Calculated properties

MeCHO adsorbed on Si0.5Ge0.5(100)-(2×1), with one H on each dimer atom, coverage 0.82 per nm², intact by RPBE-D3//r2SCAN+rVV10 (remark: not checked against measurements; one random arrangement of the alloy; at best metastable, as a reacted form is lower in r2SCAN+rVV10) -> adsorption energy, defined as E(adsorbate/surface) − E(surface) − E(free adsorbate) -0.24 eV
HfCp2Me2 adsorbed on β-Si3N4(0001) with 6.0 F and 6.0 NH per nm², coverage 0.67 per nm², intact by HSE06-D3//r2SCAN+rVV10 (remark: not checked against measurements; at best metastable, as a reacted form is lower in r2SCAN+rVV10) -> adsorption energy, defined as E(adsorbate/surface) − E(surface) − E(free adsorbate) -0.67 eV
Ru(EtCp)2 adsorbed on bare monoclinic ZrO2(-111), coverage 0.75 per nm², intact by r2SCAN+rVV10 (remark: not checked against measurements) -> adsorption energy, defined as E(adsorbate/surface) − E(surface) − E(free adsorbate) -1.24 eV
Br/Ge(100) adatom system (clean substrate, p(2×2) asymmetric-dimer model), coverage 0.78 per nm² by RPBE-D3//r2SCAN+rVV10 (remark: the same calculation in r2SCAN+rVV10 missed its lab check) -> adsorption energy, defined as E(adsorbate/surface) − E(surface) − E(free adsorbate) -2.69 eV, adsorption energy per half Br2 molecule consumed, free Br2 as reference -1.57 eV
adsorbed ZrCl4 on a hydroxylated wurtzite ZnO(10-10) slab with 3.0 terminal OH, 3.0 bridging OH and 3.0 H2O per square nanometre, coverage 0.75 per nm², intact by rev-vdW-DF2//r2SCAN+rVV10 (remark: not checked against measurements; a bond of the surface opens) -> adsorption energy, defined as E(adsorbate/surface) − E(surface) − E(free adsorbate) -1.84 eV
CoCp2 adsorbed on bare Ti(0001), coverage 0.84 per nm², intact by r2SCAN+rVV10 (remark: this method missed its lab check; partly dissociated, with a bond stretched by over 18%; may include a change of the slab's magnetic state; the slab's magnetism is unchecked; the slab's magnetism is probably much exaggerated) -> adsorption energy, defined as E(adsorbate/surface) − E(surface) − E(free adsorbate) -5.12 eV
TiF4 adsorbed on Si/Ti-terminated C54-TiSi2(131) (axes a < b < c) by RPBE//rev-vdW-DF2 (remark: the same calculation in rev-vdW-DF2 missed its lab check; some starts fell apart, so it may be short-lived) -> energy of adsorption (negative = exothermic) -1.59 eV, formation energy (reference species: Ti(s), HF(g), H2(g)) -7.28 eV
RuO4 on the 0.5 ML threefold-O (2×1) precovered Mo(110) surface, coverage 0.89 per nm², intact by r2SCAN+rVV10 (remark: not checked against measurements; partly dissociated, with a bond stretched by over 18%; at best metastable, as a reacted form is lower in r2SCAN+rVV10; a bond of the surface opens) -> adsorption energy, defined as E(adsorbate/surface) − E(surface) − E(free adsorbate) -6.68 eV
pyridine adsorbed on hydroxylated monoclinic HfO2(-111), with 2.3 terminal OH and 2.3 bridging OH per nm², coverage 0.76 per nm², intact by ωB97M-V//r2SCAN+rVV10 (remark: not checked against measurements) -> adsorption energy, defined as E(adsorbate/surface) − E(surface) − E(free adsorbate) -1.50 eV
AlCl3 adsorbed on fluorinated α-Al2O3(0001), with 15.3 bridging F per nm², coverage 0.73 per nm², intact by RPBE-D3//r2SCAN+rVV10 (remark: not checked against measurements; counts from the monomer, though the vapour can be largely dimers) -> adsorption energy, defined as E(adsorbate/surface) − E(surface) − E(free adsorbate) -0.31 eV
atomic O adsorbed on hydroxylated anatase TiO2(001), with 4.7 terminal OH per nm², coverage 0.78 per nm² by rev-vdW-DF2//r2SCAN+rVV10 (remark: not checked against measurements; the real surface's reconstruction is left out; a bond of the surface opens) -> adsorption energy, defined as E(adsorbate/surface) − E(surface) − E(free adsorbate) -2.36 eV, adsorption energy per half O2 molecule consumed, free O2 as reference 0.72 eV
H2O adsorbed on dehydrated a-SiO2 with strained, exposed Si sites and a free OH density of 1.4 nm⁻², coverage 0.69 per nm², intact by rev-vdW-DF2//r2SCAN+rVV10 (remark: the same calculation in r2SCAN+rVV10 missed its lab check; one small patch, and a learned potential made the glass; the surface is metastable, as it has a lower form; at best metastable, as a reacted form is lower in r2SCAN+rVV10) -> adsorption energy, defined as E(adsorbate/surface) − E(surface) − E(free adsorbate) -0.97 eV
SiHCl3 adsorbed on H-terminated Si(100)-(2×1) with one H per dimer atom, coverage 0.85 per nm², intact by ωB97M-V//r2SCAN+rVV10 (remark: not checked against measurements) -> adsorption energy, defined as E(adsorbate/surface) − E(surface) − E(free adsorbate) -0.39 eV
MoO2Cl2 on clean NiSi(010) (Pnma setting, b the shortest axis), coverage 0.89 per nm², intact by rev-vdW-DF2 (remark: not checked against measurements; may include a relaxation of the slab itself; the thin slab distorts; the surface is metastable, as it has a lower form) -> adsorption energy, defined as E(adsorbate/surface) − E(surface) − E(free adsorbate) -3.31 eV
RuCp2 adsorbed on Ru(0001) precovered with 5.0 O per nm², 1.59 nm² cell by optB88-vdW//rev-vdW-DF2 (remark: the same calculation in rev-vdW-DF2 missed its lab check on clean surfaces) -> energy of adsorption (negative = exothermic) -1.11 eV, E_ads − E_ads(clean surface), positive if weaker -0.03 eV
AlMe2Cl adsorbed on TiN(111), with a full layer of O in the places of the next N, coverage 1.08 per nm², intact by RPA@PBEsol//r2SCAN+rVV10 (remark: not checked against measurements; partly dissociated, with a bond stretched by over 18%; an idealized termination; counts from the monomer, though the vapour can be largely dimers; a bond of the surface opens) -> adsorption energy, defined as E(adsorbate/surface) − E(surface) − E(free adsorbate) -1.31 eV
Al(CH3CH(CH3)O)(N(CH3)2)2 adsorbed on Al-terminated γ-TiAl(110) by optB88-vdW//rev-vdW-DF2 (remark: the same calculation in rev-vdW-DF2 missed its lab check) -> energy of adsorption (negative = exothermic) -3.18 eV, formation energy w.r.t. Al(s) + CH4(g) + H2O(g) + NH3(g) + H2(g) 1.14 eV
HF on amorphous InGaZnO4 with 6.9 OH/nm², coverage 0.86 per nm², intact by HSE06-D3//r2SCAN+rVV10 (remark: not checked against measurements; one small patch, and a learned potential made the glass; the surface is metastable, as it has a lower form; at best metastable, as a reacted form is lower in r2SCAN+rVV10; a bond of the surface opens) -> adsorption energy, defined as E(adsorbate/surface) − E(surface) − E(free adsorbate) -0.94 eV
adsorbed CH3CH2CH3 on Al-terminated θ-CuAl2(001) by optB88-vdW//rev-vdW-DF2 (remark: the same calculation in rev-vdW-DF2 missed its lab check) -> energy of adsorption (negative = exothermic) -0.35 eV, ΔE_form (ref. CH4(g) and H2(g)) 0.99 eV
cyclohexene adsorbed on bare Cu(111), coverage 1.14 per nm², intact by vdW-DF2 (remark: the same calculation in r2SCAN+rVV10 missed its lab check) -> adsorption energy, defined as E(adsorbate/surface) − E(surface) − E(free adsorbate) -0.47 eV
atomic Zn adsorbed on Co(0001) by rev-vdW-DF2 (remark: this method missed its lab check) -> energy of adsorption (negative = exothermic) -1.39 eV, formation energy, Zn(s) reference -0.29 eV
Ta(NMe2)5 adsorbed on 4H-SiC(0001), with one OH on each top Si atom, coverage 1.02 per nm², intact by ωB97M-V//r2SCAN+rVV10 (remark: not checked against measurements; an idealized termination) -> adsorption energy, defined as E(adsorbate/surface) − E(surface) − E(free adsorbate) -0.92 eV
H2S adsorbed on fluorinated bixbyite In2O3(111), with 10.1 F per nm², coverage 0.56 per nm², intact by rev-vdW-DF2//r2SCAN+rVV10 (remark: not checked against measurements; one of several forms of this termination; a bond of the surface opens) -> adsorption energy, defined as E(adsorbate/surface) − E(surface) − E(free adsorbate) -1.04 eV
MgCp2 adsorbed on bare bixbyite Y2O3(111), coverage 0.52 per nm², intact by HSE06-D3//r2SCAN+rVV10 (remark: not checked against measurements; partly dissociated, with a bond stretched by over 18%) -> adsorption energy, defined as E(adsorbate/surface) − E(surface) − E(free adsorbate) -2.50 eV